{"compound": "bixbyite indium sesquioxide", "system": "Pb_In, In site with C2 symmetry, charge state +1", "method": "HSE06", "Pb–O distance to the 2 nearest O neighbors [Å]": 2.13, "radial force constant k_r between Pb and each of its 2 nearest O neighbours [eV/Å²]": 8.2, "lead–oxygen separation for the 3rd to 4th closest neighbouring oxygen atoms [Å]": 2.19, "spring constant for stretching between lead and the 3rd to 4th closest oxygen atoms [eV/Å²]": 5.4, "interatomic distance r between Pb and its 5th–6th closest O atoms [Å]": 2.21, "bond-stretching force constant k between Pb and its 5th through 6th closest O atoms [eV/Å²]": 5.0}